{"formula": "Ti2TaGe2", "sg": "P4/mbm", "xc": "HSE03+SOC", "calculated band gap E_g [eV]": 0.00}
{"formula": "tetragonal intermetallic La₄YCu₅ (110) surface", "sg": "P4/mmm", "case": "t_film = 7.5 Å", "xc": "DFT-PBEsol", "remark": "doubtful: the cells may differ in a second way, such as a distortion that only some of them made, so their differences needn't come from the stated change", "WF [eV]": 2.99}
{"formula": "trigonal intermetallic Pd₇Cu₄Ga", "sg": "P3̄m1", "xc": "hybrid DFT (HSE06)", "remark": "doubtful: it includes the strain energy of another functional's geometry", "formation energy [eV per atom]": -0.33}
{"formula": "pyrite-type lithium superoxide (001) surface", "case": "t_film = 9.6 Å", "xc": "BEEF-vdW", "D(E) averaged from about 0.2 eV below to about 0.2 eV above E_F [states/eV per atom]": 1.044}
{"formula": "monoclinic Al₅Ga₂P₅As₂", "sg": "Cm", "case": "v(Al)⁰ (site 5 of 5), periodic cell with 28 atoms", "xc": "DFT (r2SCAN)", "remark": "doubtful: the moment doesn't fit the electron count, so bands are partly filled on this k-mesh", "net spin magnetisation per cell [Bohr magnetons]": 1.667, "highest spin moment of any atom [Bohr magnetons]": 0.358}
{"formula": "monoclinic niobium vanadium sulfide (NbVS₅)", "sg": "P2₁/m", "xc": "rVV10", "calculated band gap E_g [eV]": 0.00}
{"formula": "tetragonal V₂Ti₃CN₄", "sg": "I4mm", "case": "Va(Ti)⁰ (site 3 of 3), periodic cell with 50 atoms", "xc": "hybrid DFT (HSE06)", "D(E) averaged from about 0.4 eV below to about 0.4 eV above E_F [states/eV per atom]": 0.359}
{"formula": "tetragonal intermetallic Zr₆PdIn", "sg": "I4/mmm", "xc": "DFT-PBEsol", "calculated band gap E_g [eV]": 0.00}
{"formula": "Fe2Ni", "sg": "Cmcm", "case": "(001) surface, 5.1 Å film", "xc": "DFT-PBEsol", "mean distance to the closest neighbouring atom [angstrom]": 2.414, "film thickness measured between the outermost atomic centers [angstrom]": 3.445, "shortest interatomic distance d_min [angstrom]": 2.399}
{"formula": "hexagonal intermetallic Zr₂PtPdGa₂ (112̄0) surface", "sg": "P6̄m2", "case": "t_film = 6.7 Å", "xc": "DFT (r2SCAN)", "D(E) averaged from about 0.2 eV below to about 0.2 eV above E_F [states/eV per atom]": 0.785}
{"formula": "rhombohedral GeSi₁₃", "sg": "R3", "case": "Sn(Si) (site 2 of 5), 1/39 substitution", "xc": "OFR2", "calculated largest energy gap near the Fermi level [eV]": 0.677, "calculated ε(lowest unoccupied) − ε(highest occupied) [eV]": 0.677}
{"formula": "tetragonal cerium cobalt antimonide (CeCoSb₂)", "sg": "P4/nmm", "case": "(100) slab, t_film = 6.5 Å", "xc": "DFT (r2SCAN)", "remark": "doubtful", "net magnetization [Bohr magnetons per atom]": 0.39}
{"formula": "Mg3Zr2TaZn3Sn3", "sg": "P-1", "xc": "GAM", "formation energy [eV per atom]": -0.12}
{"formula": "Fr2CuF5", "sg": "P4/mmm", "case": "O substituting for F (5-fold site), 10% O", "xc": "DFT (r2SCAN)", "remark": "doubtful: the cells may differ in a second way, such as a distortion that only some of them made, so their differences needn't come from the stated change", "D(E) averaged from about 0.4 eV below to about 0.4 eV above E_F [states/eV per atom]": 0.036, "spin polarisation of the electronic states near the Fermi level [%]": 50.35, "net spin magnetisation per cell [Bohr magnetons]": 3, "highest spin moment of any atom [Bohr magnetons]": 1.203}
{"formula": "monoclinic Ga₃PAs₂ (010) surface", "sg": "Cc", "case": "t_film = 11.8 Å", "xc": "DFT (r2SCAN)", "ionization energy [eV]": 5.25}
{"formula": "HfSeHBr", "case": "atomically thin sheet", "xc": "HISS", "calculated largest energy gap near the Fermi level [eV]": 3.409, "calculated ε(lowest unoccupied) − ε(highest occupied) [eV]": 3.409}